Calculated properties

compound  symmetry  functional  electric field gradient Vzz at the Bi site [10²¹ V/m²]  asymmetry parameter of the electric field gradient at the bismuth site  ²⁰⁹Bi nuclear quadrupole coupling constant (NQCC) [MHz]
Bi₂Pb₂Se₅  P3̄m1  r²SCAN+rVV10  0.49  0.00  5.03
Bi₂PbO₄  Cmc2₁  r²SCAN+rVV10  -59.70  0.26  609.15
Pb2Bi2O5  C2/m  r²SCAN+rVV10  -52.43  0.19  534.99